Simulation summary

## Sb_C at a C dangling-bond site backed by three Si atoms near the SiO2/4H-SiC{0001} interface, 1.0 Å from the SiO2/4H-SiC(000-1) C-face interface (interface 2), on the 4H-SiC side
r2SCAN results
remark: one site in one model; its depth differs with its charge; not checked against measurements
passivation reaction energy (negative if exothermic) exchanging atoms with rhombohedral Sb and graphite (Fermi level at mid-gap of 4H-SiC): 1.87 eV

## periodic bulk crystal of ScF3 [Pm-3m], etch reaction ScF3(s) + 2 CH3SH(g) → ScF(SCH3)2(g) + 2 HF(g)
rev-vdW-DF2//r²SCAN+rVV10 results
remark: only r2SCAN+rVV10 has a lab check's verdict
overall reaction energy per atom removed: 5.13 eV